DFT results

wurtzite AlN in P63mc, Tc atom occupying an Al lattice site, charge -2, spin 2, about Cs symmetry, nucleus: Al with 4 N at 1.87 to 1.90 Å, 5.09 Å from the atom with the most spin, mean of 2 alike by PBEsol on HSE06 geometries (remark: the isotropic part lacks core polarization) => a_iso(²⁷Al) 5.05 MHz, axial part b of the aluminum-27 hyperfine interaction (A∥ = A_iso + 2b) 0.35 MHz